Calculated properties

Formula & Symmetry & Case & Method & Remark & Workfunction [eV] \\
\hline
MgCu5(10-10) surface & #155 & 5.2 Å film & BEEF-vdW & - & 4.25 \\
YTi2Al4(100) surface & #139 & 3.4 Å film & DFT-HSE06 & - & 4.47 \\
Ti2Cu3Al(010) surface & #65 & 12.7 Å film & DFT-PBEsol & - & 3.94 \\
V3C(100) surface & #59 & 4.1 Å film & DFT-PBEsol & - & 4.48 \\
TaNb3O8(001) surface & #71 & 7.0 Å film & optPBE-vdW & doubtful: the cell may not be fully relaxed & 4.48 \\
CoNi2Zn(11-20) surface & #166 & 6.3 Å film & DFT-HSE06 & doubtful: the run may have ended in a false, metastable or unconverged electronic or spin state & 4.04 \\
Au2Al & - & (110) film, about 8 Å thick, with Mg for the outermost Al & vdW-DF3-opt2 & doubtful & 4.42 \\
MgScPt(001) surface & #62 & 8.3 Å film & r²SCAN+SOC & - & 3.41 \\
B3N2P(100) surface & #119 & 4.2 Å film & PBEsol+D3(BJ) & doubtful & 5.23 \\
La2AuGe(110) surface & #225 & 7.9 Å film & optPBE-vdW & - & 3.34 \\
ZrTi6Sb6(10-11) surface & #191 & 12.9 Å film & DFT-r2SCAN & - & 4.07 \\
LaIrSbO6 & P312 & (11-20) surface, 7.9 Å film & DFT-PBEsol & - & 5.36 \\